We ran r2SCAN on LiNbN2 (I41/amd) and found that its calculated density is 5.29 g/cc, its energy above the convex hull of competing phases is 14 meV/atom, its cohesive energy is 5.52 eV atom⁻¹ and its density of states at the Fermi energy is 0.02 per eV per atom.
When Au2LaGe2 (I4/mmm) is calculated with r2SCAN, the calculated density is 10.75 g/cc, the cohesive energy is 4.35 eV atom⁻¹ and the density of states at the Fermi energy is 0.27 per eV per atom.